{"formula": "atomic F adsorbed on fluorinated wurtzite ZnO(0001), with 5.6 bridging F per nm²", "case": "adsorbate surface density 0.92 × 10¹⁸ m⁻²", "xc": "rev-vdW-DF2//r2SCAN+rVV10", "remark": "not checked against measurements; a self-trapped state could be lower; the gap nearly closes, so it's sensitive to the cell and method; the slab has an unscreened polarization field", "adsorption energy, defined as E(adsorbate/surface) − E(surface) − E(free adsorbate) [eV]": -2.98, "adsorption energy relative to ½ F2 [eV]": -1.80}